PBEsol (partly with r2SCAN force constants) + T-matrix and Boltzmann transport run on zinc blende GaAs, lithium substituting for gallium, charge -2, defect conc. 1E20 cm-3, w/o free-carrier scattering (remark: the same calculation in r2SCAN missed its lab check on dopants that give free carriers; the defect's scattering is probably a little low; the change in the bonds probably reaches beyond the atoms calculated; from a small supercell, whose images affect the defect strongly) finished: relative reduction in κph (300 K) = 45 %, defect-induced thermal resistivity at 300 K = 23 m K/kW
r2SCAN + T-matrix and Boltzmann transport run on ZnInGaO4 (R3m), calcium substituting for gallium, ordered host, defect charge -1, defect density 1E20/cm³, carrier scattering of phonons omitted, direction-averaged (remark: this method missed its lab check on dopants that give free carriers; the defect's scattering is probably a little low; the real, disordered material conducts heat much less well; probably a little high, from the phonon mesh) finished: relative reduction in κph (300 K) = 11 %, defect-induced thermal resistivity at 300 K = 4.9 m K/kW
r2SCAN + T-matrix and Boltzmann transport run on 4H-SiC (P63mc), Mn on Si's site, 4H polytype, quasi-cubic (k) Si site, charge -2, 5 unpaired electrons, no free-carrier scattering, 1e20 defects/cm³, averaged over directions (remark: this method missed its lab check on dopants that give free carriers; the defect's scattering is probably a little low; leaves out scattering by the defect's spin or reorientation) finished: relative reduction in κph (300 K) = 51 %, defect-induced thermal resistivity at 300 K = 2.4 m K/kW
r2SCAN + T-matrix and Boltzmann transport run on monoclinic HfO2 (P21/c), tin substituting for hafnium, charge state -2, free-carrier scattering neglected, defect concentration 1 × 10²⁰ cm⁻³, directionally averaged (remark: this method missed its lab check on dopants that give free carriers; the defect's scattering is probably a little low; the host's anharmonic force constants fit less well than usual) finished: relative reduction in κph (300 K) = 17 %, defect-induced thermal resistivity at 300 K = 16 m K/kW
r2SCAN + T-matrix and Boltzmann transport run on zinc blende GeSi (F-43m), antimony substituting for germanium, ordered host, 1×10²⁰ defects per cm³ in charge state +1, excluding free-carrier scattering (remark: this method missed its lab check on dopants that give free carriers; the real, disordered material conducts heat much less well) finished: relative reduction in κph (300 K) = 41 %, defect-induced thermal resistivity at 300 K = 5.5 m K/kW
HSE06 (partly with r2SCAN force constants) + T-matrix and Boltzmann transport run on zinc blende InP, nitrogen substituting for phosphorus, uncharged defects, concentration 1×10^20 cm^-3 (remark: the same calculation in r2SCAN missed its lab check) finished: relative reduction in κph (300 K) = 35 %, defect-induced thermal resistivity at 300 K = 7.4 m K/kW
PBEsol (partly with r2SCAN force constants) + T-matrix and Boltzmann transport run on Ge-I, aluminum at an interstitial site, charge +1, defect conc. 1E20 cm-3, w/o free-carrier scattering (remark: the same calculation in r2SCAN missed its lab check on dopants that give free carriers; from a small supercell, whose images affect the defect strongly; the host's gap nearly or wholly closes in this functional) finished: relative reduction in κph (300 K) = 30 %, defect-induced thermal resistivity at 300 K = 8.4 m K/kW
r2SCAN + T-matrix and Boltzmann transport run on alpha-GaN, aluminum substituting for gallium, neutral defects, 1 × 10²⁰ cm⁻³, directionally averaged (remark: this method missed its lab check) finished: relative reduction in κph (300 K) = 28 %, defect-induced thermal resistivity at 300 K = 1.6 m K/kW
HSE06 (partly with r2SCAN force constants) + T-matrix and Boltzmann transport run on zinc-blende GaP (F-43m), interstitial O, neutral, 1e20 defects/cm³ (remark: the same calculation in r2SCAN missed its lab check; rough, as an atom is too loosely held to be harmonic) finished: relative reduction in κph (300 K) = 55 %, defect-induced thermal resistivity at 300 K = 11 m K/kW
PBEsol (partly with r2SCAN force constants) + T-matrix and Boltzmann transport run on bixbyite In2O3, fluorine substituting for oxygen, charge +1, defect conc. 1E20 cm-3, w/o free-carrier scattering (remark: the same calculation in r2SCAN missed its lab check on dopants that give free carriers; the defect's scattering is probably a little low; the change in the bonds probably reaches beyond the atoms calculated) finished: relative reduction in κph (300 K) = 2.8 %, defect-induced thermal resistivity at 300 K = 2.2 m K/kW
HSE06 (partly with r2SCAN force constants) + T-matrix and Boltzmann transport run on C (Fd-3m), substitutional bromine, charge +1, defect conc. 1E20 cm-3, w/o free-carrier scattering (remark: the same calculation in r2SCAN missed its lab check on dopants that give free carriers; from a small supercell, whose images affect the defect strongly; the force constants are rough) finished: relative reduction in κph (300 K) = 83 %, defect-induced thermal resistivity at 300 K = 1.9 m K/kW
PBEsol (partly with r2SCAN force constants) + T-matrix and Boltzmann transport run on wurtzite BeO, antimony substituting for beryllium, charge state +1, free-carrier scattering neglected, defect concentration 1 × 10²⁰ cm⁻³, directionally averaged (remark: the same calculation in r2SCAN missed its lab check on dopants that give free carriers; the defect's scattering is probably a little low) finished: relative reduction in κph (300 K) = 69 %, defect-induced thermal resistivity at 300 K = 6.0 m K/kW
r2SCAN + T-matrix and Boltzmann transport run on BN (F-43m), tantalum substituting for boron, charge +2, defect conc. 1E20 cm-3, w/o free-carrier scattering (remark: this method missed its lab check on dopants that give free carriers; the defect's scattering is probably a little low) finished: relative reduction in κph (300 K) = 71 %, defect-induced thermal resistivity at 300 K = 2.9 m K/kW
r2SCAN + T-matrix and Boltzmann transport run on w-AlN, zirconium substituting for aluminum, uncharged, 1 unpaired spin per defect, 1×10^20 defects per cm³, mean over directions (remark: this method missed its lab check; leaves out scattering by the defect's spin or reorientation; the change in the bonds probably reaches beyond the atoms calculated; the force constants are rough) finished: relative reduction in κph (300 K) = 74 %, defect-induced thermal resistivity at 300 K = 8.3 m K/kW
HSE06 (partly with r2SCAN force constants) + T-matrix and Boltzmann transport run on beta-Ga2O3 (C2/m), gold substituting for gallium, octahedral Ga site, +2 charge state, free-carrier scattering neglected, defect concentration 1×10²⁰ cm⁻³, directionally averaged (remark: the same calculation in r2SCAN missed its lab check on dopants that give free carriers; the defect's scattering is probably a little low; probably a little high, from the phonon mesh) finished: relative reduction in κph (300 K) = 14 %, defect-induced thermal resistivity at 300 K = 10 m K/kW
PBEsol (partly with r2SCAN force constants) + T-matrix and Boltzmann transport run on beta-Si3N4, hydrogen at an interstitial site, charge state -1, free-carrier scattering neglected, defect concentration 1 × 10²⁰ cm⁻³, directionally averaged (remark: the same calculation in r2SCAN missed its lab check on dopants that give free carriers; the defect's scattering is probably a little low; this method makes the pure crystal's conductivity far too high; a defect's relative effect may be much too large) finished: relative reduction in κph (300 K) = 31 %
HSE06 (partly with r2SCAN force constants) + T-matrix and Boltzmann transport run on diamond cubic Si, substitutional zinc, charge -2, defect conc. 1E20 cm-3, w/o free-carrier scattering (remark: the same calculation in r2SCAN missed its lab check on dopants that give free carriers) finished: relative reduction in κph (300 K) = 47 %, defect-induced thermal resistivity at 300 K = 5.1 m K/kW
r2SCAN + T-matrix and Boltzmann transport run on rutile SnO2 (P42/mnm), nickel substituting for tin, neutral defects, 1 × 10²⁰ cm⁻³, directionally averaged (remark: this method missed its lab check) finished: relative reduction in κph (300 K) = 17 %, defect-induced thermal resistivity at 300 K = 4.5 m K/kW
r2SCAN + T-matrix and Boltzmann transport run on alpha-Al2O3 (R-3c), nickel substituting for aluminum, charge state +1, free-carrier scattering neglected, defect concentration 1 × 10²⁰ cm⁻³, directionally averaged (remark: this method missed its lab check on dopants that give free carriers; the defect's scattering is probably a little low) finished: relative reduction in κph (300 K) = 9.0 %, defect-induced thermal resistivity at 300 K = 2.5 m K/kW
r2SCAN + T-matrix and Boltzmann transport run on c-BP, hydrogen at an interstitial site, charge +1, defect conc. 1E20 cm-3, w/o free-carrier scattering (remark: this method missed its lab check on dopants that give free carriers; rough, as an atom is too loosely held to be harmonic; its structure depends on the supercell's size) finished: relative reduction in κph (300 K) = 55 %, defect-induced thermal resistivity at 300 K = 2.6 m K/kW
HSE06 (partly with r2SCAN force constants) + T-matrix and Boltzmann transport run on MgO (Fm-3m), hydrogen at an interstitial site, charge +1, defect conc. 1E20 cm-3, w/o free-carrier scattering (remark: the same calculation in r2SCAN missed its lab check on dopants that give free carriers; the defect's scattering is probably a little low) finished: relative reduction in κph (300 K) = 20 %, defect-induced thermal resistivity at 300 K = 4.7 m K/kW
HSE06 (partly with r2SCAN force constants) + T-matrix and Boltzmann transport run on cubic BAs (F-43m), P on B's site, charge +1, 1 unpaired electron, no free-carrier scattering, 1e20 defects/cm³ (remark: the same calculation in r2SCAN missed its lab check on dopants that give free carriers; leaves out scattering by the defect's spin or reorientation; rough, as its electronic state depends on the k-points) finished: relative reduction in κph (300 K) = 93 %, defect-induced thermal resistivity at 300 K = 7.6 m K/kW